First-principles data

La3YBi2Sb2 (Cmmm) by BLYP (remark: doubtful: it includes the strain energy of another functional's geometry) -> excess enthalpy over a mechanical mixture of Cmmm La3YSb4 and Cmmm La3YBi4 6.244 meV atom⁻¹